Formula, System, Theory, Remark, Result
ScF3(100) (5-fold-coordinated site), "ligand transfer F* + GaCl3 → Cl* + GaFCl2, which hands Cl to a top Sc atom (originally bonded to 5 F), 1.62 nm² cell", ωB97M-V//r²SCAN+rVV10, not checked against measurements, "energy of adsorption before the reaction step (negative if bound) -2.20 eV; net reaction energy including product desorption, relative to the separated reactants 0.35 eV"
"Si(111), with one H on each top Si atom", "etch step (*Si)3Si(CH3) + H2O(g) → (*Si)2Si(CH3)(OH) + *SiH (H2O breaking the Si-Si back bond), 1.15 nm² cell", HSE06-D3(BJ)//r²SCAN+rVV10 with a CCSD(T) cluster correction, not checked against measurements, energy change on adsorption of the intact reactant (negative if bound) -0.11 eV; energy of the product state with respect to the non-interacting reactants 0.32 eV
clean (110) surface of GaSb, "reaction PH2C(CH3)3(g) → PHC(CH3)3* + H* (dissociative adsorption; PHC(CH3)3 goes to the Ga atom and H to the Sb atom) at two bonded surface atoms (bare Ga and bare Sb), 1.58 nm² cell", ωB97M-V//r²SCAN+rVV10, not checked against measurements, "energy of adsorption before reaction, with negative values for bound states -1.21 eV; overall reaction energy, from the separated reactants to the product -0.33 eV"
"hydroxylated monoclinic-phase HfO2(-111) slab with 2.3 on-top OH, 2.3 bridging OH and 2.3 H2O per nm²", "reaction O-H* + AlMe3 → O-AlMe2* + CH4 (first ligand exchange), 1.31 nm² cell", RPBE//r²SCAN+rVV10, not checked against measurements; other bonds change too, "energy of adsorption before reaction, with negative values for bound states -0.23 eV"
AlOF (amorphous), "ligand transfer F* + NbCl5 → Cl* + NbFCl4, which hands Cl to a top Al atom (originally bonded to 4 F and 2 O), 1.39 nm² cell", r²SCAN+rVV10, not checked against measurements; one site of one small amorphous model; the starting site has a lower form, "energy of adsorption before the reaction step (negative if bound) -1.62 eV; net reaction energy including product desorption, relative to the separated reactants 0.09 eV; ΔE from separated reactants to adsorbed products, prior to desorption -0.32 eV; desorption energy (E_des) of the gas-phase product 0.40 eV"
clean adatom-covered Ge(111)-(2×2) surface, "reaction SiH2Br2(g) → SiH2Br* + Br* (dissociative adsorption; SiH2Br goes to the Ge rest atom and Br to the Ge adatom) at an adatom and the nearest rest atom (bare Ge and bare Ge), 1.66 nm² cell", HSE06-D3(BJ)//r²SCAN+rVV10, not checked against measurements, "energy of adsorption before reaction, with negative values for bound states -0.68 eV; overall reaction energy, from the separated reactants to the product -1.61 eV"
α-cristobalite SiO2(101) with 4.9 single silanols per nm², "reaction O-SiH2Me* + O3 → O-SiHMe(OOOH)* (oxidant's insertion; following O-H* + SiH3Me → O-SiH2Me* + H2; the grafted Si is bonded to one O of the surface), 1.63 nm² cell", HSE06-D3(BJ)//r²SCAN+rVV10, not checked against measurements, "energy of adsorption before reaction, with negative values for bound states -0.27 eV; overall reaction energy, from the separated reactants to the product -3.65 eV; energy of reaction from isolated reactants to product, at the best site identified -4.02 eV"
pristine GaN(11-20), "reaction AsH3(g) → AsH2* + H* (dissociative adsorption; AsH2 goes to the Ga atom and H to the N atom) at two bonded surface atoms (bare Ga and bare N), 1.14 nm² cell", RPBE//r²SCAN+rVV10, not checked against measurements, energy change on reactant adsorption (adsorbed minus separated) -0.17 eV; ΔE from reactants at infinite separation to product -1.07 eV
otherwise H-covered 3C-SiC(001)-2×1, "reaction SiH2Cl2(g) → SiH2Cl* + Cl* (dissociative adsorption) at the two atoms of one dimer (bare Si and bare Si), 1.52 nm² cell", r²SCAN+rVV10, not checked against measurements, "energy of adsorption before reaction, with negative values for bound states -0.53 eV; overall reaction energy, from the separated reactants to the product -2.97 eV"
Si0.5Ge0.5(100)-2×1 capped with one Cl per dimer atom, "etch step Cl2(g) → 2 Cl (together on the site's own Si), with the surface's Ge-Si (the named bond) and Si-Cl parted, and Ge-Cl formed (the first reaction of Cl2 near the Si-Ge back bond of (*Ge)(*Si)SiCl2; once the site has reacted with 1 Cl2), 1.22 nm² cell", HSE06-D3(BJ)//r²SCAN+rVV10 with a ωB97M-V cluster correction, not checked against measurements; includes the strain of a crowded layer; one random arrangement of the alloy, energy of adsorption before the reaction step (negative if bound) -0.21 eV; reaction energy ΔEr from the isolated reactants to the product -2.33 eV
otherwise clean InN(10-10) surface, "reaction NH3(g) + C2H5* → NH2* + C2H6(g) (exchange with a surface group; the molecule's H atom bonds to the surface group's C atom, and the rest of the molecule stays on the surface) at a surface In atom, a neighbouring N bears H, 1.61 nm² cell", HSE06-D3(BJ)//r²SCAN+rVV10, not checked against measurements, "energy of adsorption before reaction, with negative values for bound states -1.49 eV; overall reaction energy, from separated reactants to separated products -0.44 eV; energy of the adsorbed products relative to the separated reactants, before desorption -0.27 eV"
hydroxylated (0001) slab of hexagonal La2O3 bearing 10.0 OH per square nanometer of surface, "reaction O-H* + Si2Cl6 → O-Si(SiCl3)Cl2* + HCl (first ligand exchange; SiCl3 = trichlorosilyl), 1.20 nm² cell", HSE06-D3(BJ)//r²SCAN+rVV10, not checked against measurements, "energy of adsorption before reaction, with negative values for bound states -3.05 eV; overall reaction energy, from separated reactants to separated products -1.76 eV; reaction energy from separated reactants to separated products, best site found -2.53 eV"
hydroxylated anatase TiO2(001) with 4.7 terminal OH/nm², "reaction O-Ti(OtBu)3* + H2O → O-Ti(OH)(OtBu)2* + tBuOH (co-reactant's ligand exchange; following O-H* + Ti(OtBu)4 → O-Ti(OtBu)3* + tBuOH; the grafted Ti is bonded to one O and one OH of the surface), 1.28 nm² cell", rev-vdW-DF2//r²SCAN+rVV10, not checked against measurements, "energy of adsorption before reaction, with negative values for bound states -0.61 eV; overall reaction energy, from separated reactants to separated products 0.43 eV; reaction energy from separated reactants to separated products, best site found 0.10 eV; energy of the adsorbed products relative to the separated reactants, before desorption -0.15 eV; E_des of the gaseous product 0.58 eV"
bare monoclinic ZrO2(001), "etch step CH3F(g) → CH3 (on 1 O) + F (on 2 Zr) (CH3F breaking its C-F bond), 1.07 nm² cell", HSE06-D3(BJ)//r²SCAN+rVV10, "not checked against measurements; the surface is metastable, as it has a lower form", energy change on adsorption of the intact reactant (negative if bound) -0.76 eV; energy of the product state with respect to the non-interacting reactants -2.68 eV
β-Si3N4(0001) terminated with 6.0 NH2/nm² and 6.0 NH/nm², "etch step (*N)2Si(OH)2 + H3PO4(g) → (*N)Si(OH)2(OPO(OH)2)···*NH (H3PO4 adding across the Si-N back bond; once the site has reacted with 1 H2O; the site also has a dative bond to *NH2), 1.50 nm² cell", rev-vdW-DF2//r²SCAN+rVV10, not checked against measurements; a proton is already shared or passed in the adsorbed state, energy of adsorption before the reaction step (negative if bound) -1.41 eV
a-InGaZnO4 at a surface coverage of 6.9 OH/nm², "reaction OH* + EtOH → OEt* + H2O (surface group's replacement), 1.16 nm² cell", RPBE//r²SCAN+rVV10, not checked against measurements; one patch of a glass that a learned potential made, "energy change on reactant adsorption (adsorbed minus separated) 0.29 eV; energy of the separated products relative to the separated reactants 0.45 eV; overall reaction energy at the most favourable site found (isolated reactants → isolated products) 0.39 eV; reaction energy ΔEr before product desorption, referenced to the separated reactants 0.38 eV; desorption energy E_des of the gaseous product 0.07 eV"